Relaxed structures from a DFT study of the etch step (*N)2(*NH)SiCl + HF(g) + NH3(g) → (*N)(*NH)SiClF + *NH + NH3(g) (HF breaking the Si-N back bond (to *N), with NH3 as the proton's relay) on β-Si3N4(0001) with 6.0 Cl and 6.0 NH per nm²

They can include metastable forms, forms that only their symmetry keeps from distorting, and reference structures, such as a clean host or a free molecule. Many lattices were held, and may come from another functional. Learned potentials proposed many of the starting structures, and made any amorphous part.

A slab (9 Cl, 1 F, 31 H, 61 N and 45 Si atoms), relaxed in r2SCAN+rVV10 with the first 60 atoms held:
147
Lattice="13.1581 0 0 -6.5791 11.3953 0 0 0 25" pbc="T T F"
H 10.907 0.976 6
H 6.859 1.361 6
H 1.971 1.461 6
H 4.328 4.775 6
H 0.28 5.159 6
H 8.55 5.26 6
H -2.251 8.573 6
H 6.859 8.958 6
H 1.971 9.058 6
H 4.546 1.866 6.36
H -0.657 2.727 6.36
H 9.269 3.005 6.359
H -2.033 5.664 6.36
H 5.922 6.525 6.36
H 2.689 6.803 6.359
H 4.546 9.463 6.36
H -0.657 10.323 6.36
H -3.89 10.602 6.359
N 8.772 0 7.197
Si 10.487 0.212 7.197
Si 7.731 1.379 7.197
Si 1.52 2.207 7.197
N -0.203 2.392 7.197
N 4.609 2.426 7.197
N 8.752 2.779 7.197
N 2.193 3.798 7.197
Si 3.908 4.011 7.197
Si 1.152 5.177 7.197
Si 8.099 6.006 7.197
N -1.97 6.225 7.197
N 6.376 6.191 7.197
N 2.173 6.577 7.197
N -4.386 7.597 7.197
Si -2.672 7.809 7.197
Si 7.731 8.975 7.197
Si 1.52 9.804 7.197
N -0.203 9.989 7.197
N 4.609 10.023 7.197
N -4.406 10.375 7.197
N 4.386 0 8.649
N 10.985 1.02 8.649
N 1.97 1.372 8.649
N 6.783 1.406 8.649
Si 5.059 1.591 8.649
Si -1.152 2.42 8.649
Si 9.251 3.586 8.649
N -2.193 3.799 8.649
N 4.406 4.818 8.649
N 0.203 5.205 8.649
N 8.549 5.171 8.649
Si -1.52 5.389 8.649
Si 5.427 6.218 8.649
Si 2.672 7.384 8.649
N 4.386 7.597 8.649
N -2.173 8.617 8.649
N 1.97 8.969 8.649
N 6.782 9.003 8.649
Si 5.059 9.188 8.649
Si -1.152 10.017 8.649
Si -3.908 11.183 8.649
N 8.772 0 10.103
Si 10.489 0.207 10.1
Si 7.736 1.383 10.097
Si 1.51 2.209 10.098
N -0.216 2.387 10.102
N 4.617 2.419 10.096
N 8.754 2.789 10.097
N 2.192 3.798 10.107
Si 3.908 4.003 10.096
Si 1.156 5.183 10.098
Si 8.092 6.006 10.098
N -1.961 6.216 10.097
N 6.365 6.185 10.096
N 2.177 6.587 10.095
N -4.386 7.596 10.105
Si -2.669 7.801 10.097
Si 7.737 8.98 10.097
Si 1.512 9.806 10.097
N -0.215 9.985 10.097
N 4.618 10.017 10.096
N -4.404 10.388 10.097
N 6.785 1.39 11.549
N 4.388 4.824 11.548
Si 2.675 7.396 11.55
N -2.19 8.62 11.55
N 1.982 8.978 11.547
N 6.786 8.985 11.548
N 4.385 0 11.646
N 10.967 1.023 11.553
N 1.984 1.386 11.551
Si 5.07 1.587 11.554
Si -1.161 2.41 11.567
Si 9.248 3.595 11.558
N 10.964 3.797 11.645
N 0.207 5.189 11.55
N 8.558 5.179 11.55
Si -1.511 5.383 11.557
Si 5.419 6.212 11.554
N 4.389 7.597 11.637
Si 5.07 9.185 11.554
Si -1.161 10.008 11.556
Si -3.91 11.194 11.556
N -0.144 2.393 12.935
N 4.58 2.482 12.919
N 8.72 2.724 12.923
N 6.432 6.188 12.922
N -2.007 6.273 12.921
N 2.159 6.52 12.912
N -0.144 9.984 12.921
N 4.573 10.071 12.917
N -4.436 10.32 12.919
Si 10.464 0.217 12.999
Si 7.736 1.354 12.989
Si 1.533 2.222 12.993
Si 3.881 4.016 12.983
Si 1.157 5.164 12.991
Si 8.112 6.017 12.993
Si -2.697 7.812 12.99
Si 7.735 8.952 12.989
Si 1.535 9.818 12.987
N 2.189 3.8 13.075
N 8.769 7.594 13.06
N 2.189 11.392 13.055
H 4.57 1.947 13.779
H -0.596 2.61 13.82
H 9.2 2.968 13.782
H -2.021 5.738 13.781
H 5.982 6.486 13.779
H 2.59 6.81 13.781
H 4.591 9.548 13.785
H -0.6 10.25 13.785
H -3.972 10.578 13.781
Cl 10.967 1.085 14.787
Cl 2.074 1.329 14.78
Cl 6.718 1.346 14.791
Cl 4.393 4.888 14.8
Cl 8.619 5.143 14.793
Cl 0.152 5.209 14.785
Cl -2.196 8.694 14.792
Cl 2.043 8.941 14.79
Cl 6.722 8.948 14.791
H 2.334 3.852 16.441
F -0.459 2.697 16.638
H 0.42 3.053 16.907
N 1.826 3.638 17.294
H 2.392 2.989 17.83
H 1.755 4.498 17.828

A slab (9 Cl, 1 F, 31 H, 61 N and 45 Si atoms), relaxed in r2SCAN+rVV10 with the first 60 atoms held:
147
Lattice="13.1581 0 0 -6.5791 11.3953 0 0 0 25" pbc="T T F"
H 10.907 0.976 6
H 6.859 1.361 6
H 1.971 1.461 6
H 4.328 4.775 6
H 0.28 5.159 6
H 8.55 5.26 6
H -2.251 8.573 6
H 6.859 8.958 6
H 1.971 9.058 6
H 4.546 1.866 6.36
H -0.657 2.727 6.36
H 9.269 3.005 6.359
H -2.033 5.664 6.36
H 5.922 6.525 6.36
H 2.689 6.803 6.359
H 4.546 9.463 6.36
H -0.657 10.323 6.36
H -3.89 10.602 6.359
N 8.772 0 7.197
Si 10.487 0.212 7.197
Si 7.731 1.379 7.197
Si 1.52 2.207 7.197
N -0.203 2.392 7.197
N 4.609 2.426 7.197
N 8.752 2.779 7.197
N 2.193 3.798 7.197
Si 3.908 4.011 7.197
Si 1.152 5.177 7.197
Si 8.099 6.006 7.197
N -1.97 6.225 7.197
N 6.376 6.191 7.197
N 2.173 6.577 7.197
N -4.386 7.597 7.197
Si -2.672 7.809 7.197
Si 7.731 8.975 7.197
Si 1.52 9.804 7.197
N -0.203 9.989 7.197
N 4.609 10.023 7.197
N -4.406 10.375 7.197
N 4.386 0 8.649
N 10.985 1.02 8.649
N 1.97 1.372 8.649
N 6.783 1.406 8.649
Si 5.059 1.591 8.649
Si -1.152 2.42 8.649
Si 9.251 3.586 8.649
N -2.193 3.799 8.649
N 4.406 4.818 8.649
N 0.203 5.205 8.649
N 8.549 5.171 8.649
Si -1.52 5.389 8.649
Si 5.427 6.218 8.649
Si 2.672 7.384 8.649
N 4.386 7.597 8.649
N -2.173 8.617 8.649
N 1.97 8.969 8.649
N 6.782 9.003 8.649
Si 5.059 9.188 8.649
Si -1.152 10.017 8.649
Si -3.908 11.183 8.649
N 8.772 -0.001 10.102
Si 10.489 0.206 10.097
Si 7.736 1.383 10.097
Si 1.511 2.209 10.098
N -0.216 2.386 10.101
N 4.617 2.419 10.096
N 8.755 2.789 10.097
N 2.192 3.798 10.103
Si 3.908 4.004 10.097
Si 1.156 5.182 10.099
Si 8.093 6.006 10.098
N -1.963 6.215 10.098
N 6.366 6.186 10.096
N 2.178 6.586 10.095
N -4.386 7.596 10.105
Si -2.669 7.801 10.098
Si 7.737 8.98 10.095
Si 1.512 9.806 10.097
N -0.215 9.986 10.098
N 4.62 10.017 10.095
N -4.405 10.387 10.097
N 1.982 1.385 11.549
N 6.784 1.388 11.547
N 4.389 4.826 11.547
N 8.564 5.181 11.55
N -2.193 8.623 11.55
N 1.981 8.976 11.547
N 6.785 8.986 11.547
N 4.384 0.001 11.647
N 10.969 1.023 11.551
Si 5.069 1.589 11.555
Si -1.157 2.41 11.568
Si 9.251 3.595 11.557
N -2.191 3.796 11.648
N 0.208 5.19 11.551
Si -1.509 5.383 11.558
Si 5.419 6.211 11.554
Si 2.673 7.393 11.553
N 4.389 7.597 11.639
Si 5.069 9.183 11.552
Si -1.163 10.01 11.556
Si -3.911 11.196 11.555
N -0.143 2.383 12.939
N 4.584 2.485 12.918
N 8.721 2.723 12.921
N 6.437 6.191 12.918
N -2.003 6.276 12.922
N 2.154 6.523 12.916
N -0.147 9.982 12.921
N 4.578 10.072 12.918
N -4.441 10.323 12.92
Si 10.458 0.214 12.988
Si 7.735 1.354 12.988
Si 1.538 2.227 12.991
Si 3.883 4.02 12.988
Si 1.156 5.163 12.998
Si 8.116 6.017 12.992
Si -2.694 7.813 12.99
Si 7.739 8.95 12.981
Si 1.531 9.816 12.986
N 2.186 11.39 13.05
N 2.192 3.801 13.058
N 8.771 7.595 13.062
H 4.585 1.957 13.783
H -0.581 2.662 13.813
H 9.183 2.983 13.785
H -1.967 5.757 13.792
H 5.972 6.418 13.789
H 2.603 6.794 13.783
H 4.547 9.531 13.774
H -0.603 10.25 13.786
H -3.968 10.579 13.778
Cl 10.947 1.092 14.781
Cl 2.097 1.343 14.779
Cl 6.723 1.345 14.791
Cl 4.389 4.894 14.793
Cl 8.616 5.145 14.794
Cl 0.155 5.174 14.786
Cl -2.199 8.697 14.793
Cl 2.048 8.948 14.792
Cl 6.723 8.947 14.797
H 6.631 11.181 16.413
F -0.463 2.774 16.619
H -0.292 1.843 16.887
N -0.049 0.33 17.265
H 0.789 0.187 17.817
H 5.752 11.332 17.783

A slab (9 Cl, 1 F, 31 H, 61 N and 45 Si atoms), relaxed in r2SCAN+rVV10 with the first 60 atoms held:
147
Lattice="13.1581 0 0 -6.5791 11.3953 0 0 0 25" pbc="T T F"
H 10.907 0.976 6
H 6.859 1.361 6
H 1.971 1.461 6
H 4.328 4.775 6
H 0.28 5.159 6
H 8.55 5.26 6
H -2.251 8.573 6
H 6.859 8.958 6
H 1.971 9.058 6
H 4.546 1.866 6.36
H -0.657 2.727 6.36
H 9.269 3.005 6.359
H -2.033 5.664 6.36
H 5.922 6.525 6.36
H 2.689 6.803 6.359
H 4.546 9.463 6.36
H -0.657 10.323 6.36
H -3.89 10.602 6.359
N 8.772 0 7.197
Si 10.487 0.212 7.197
Si 7.731 1.379 7.197
Si 1.52 2.207 7.197
N -0.203 2.392 7.197
N 4.609 2.426 7.197
N 8.752 2.779 7.197
N 2.193 3.798 7.197
Si 3.908 4.011 7.197
Si 1.152 5.177 7.197
Si 8.099 6.006 7.197
N -1.97 6.225 7.197
N 6.376 6.191 7.197
N 2.173 6.577 7.197
N -4.386 7.597 7.197
Si -2.672 7.809 7.197
Si 7.731 8.975 7.197
Si 1.52 9.804 7.197
N -0.203 9.989 7.197
N 4.609 10.023 7.197
N -4.406 10.375 7.197
N 4.386 0 8.649
N 10.985 1.02 8.649
N 1.97 1.372 8.649
N 6.783 1.406 8.649
Si 5.059 1.591 8.649
Si -1.152 2.42 8.649
Si 9.251 3.586 8.649
N -2.193 3.799 8.649
N 4.406 4.818 8.649
N 0.203 5.205 8.649
N 8.549 5.171 8.649
Si -1.52 5.389 8.649
Si 5.427 6.218 8.649
Si 2.672 7.384 8.649
N 4.386 7.597 8.649
N -2.173 8.617 8.649
N 1.97 8.969 8.649
N 6.782 9.003 8.649
Si 5.059 9.188 8.649
Si -1.152 10.017 8.649
Si -3.908 11.183 8.649
N 8.771 0.004 10.107
Si 10.489 0.206 10.099
Si 7.737 1.39 10.101
Si 1.506 2.207 10.1
N -0.217 2.384 10.097
N 4.616 2.413 10.1
N 8.754 2.793 10.099
N 2.189 3.796 10.109
Si 3.907 3.999 10.096
Si 1.154 5.184 10.101
Si 8.093 6.005 10.102
N -1.956 6.217 10.099
N 6.368 6.182 10.09
N 2.173 6.588 10.089
N -4.382 7.595 10.106
Si -2.664 7.799 10.101
Si 7.743 8.981 10.095
Si 1.508 9.811 10.095
N -0.219 9.987 10.1
N 4.62 10.019 10.089
N -4.401 10.391 10.1
N 4.389 4.814 11.548
Si 5.408 6.208 11.536
Si 2.681 7.41 11.53
N 1.976 8.984 11.545
N 6.795 8.993 11.546
Si 5.08 9.172 11.532
N 4.384 -0.001 11.648
N 10.982 1.008 11.561
N 1.955 1.384 11.568
N 6.797 1.409 11.565
Si 5.076 1.586 11.562
Si -1.17 2.413 11.554
Si 9.251 3.602 11.561
N -2.193 3.799 11.605
N 0.214 5.21 11.565
N 8.543 5.179 11.564
Si -1.508 5.381 11.561
N 4.39 7.596 11.591
N -2.178 8.602 11.565
Si -1.164 10.003 11.562
Si -3.914 11.199 11.564
N -0.176 2.434 12.937
N 4.563 2.472 12.924
N 8.772 2.727 12.942
N -2.016 6.234 12.945
N 6.408 6.229 12.9
N 2.206 6.531 12.894
N -0.142 9.997 12.923
N 4.556 10.025 12.895
N -4.433 10.323 12.929
Si 10.479 0.178 12.992
Si 7.764 1.375 13
Si 1.498 2.245 12.996
Si 3.879 4.015 12.99
Si 1.185 5.198 12.994
Si 8.079 6.022 13.004
Si -2.691 7.781 13.002
Si 7.742 8.949 12.989
Si 1.536 9.825 12.987
N 8.78 0.002 13.067
N 2.182 3.808 13.076
N 8.771 7.588 13.067
H -0.662 2.839 13.736
H 4.578 1.948 13.791
H 9.314 2.964 13.772
H -2.099 5.64 13.77
H 5.941 6.456 13.769
H 2.633 6.826 13.763
H 4.596 9.508 13.764
H -0.595 10.27 13.786
H -3.941 10.554 13.784
F -2.162 3.793 14.73
Cl 11.053 0.855 14.848
Cl 1.992 1.362 14.816
Cl 6.733 1.366 14.797
Cl 4.401 4.883 14.795
Cl 8.418 5.176 14.838
Cl 0.305 5.382 14.846
Cl -2.185 8.681 14.799
Cl 2.036 8.939 14.791
Cl 6.722 8.958 14.792
H -1.701 3.535 15.62
H -0.117 2.652 16.482
N -0.963 3.122 16.796
H 11.675 2.472 17.375
H -0.681 3.91 17.369
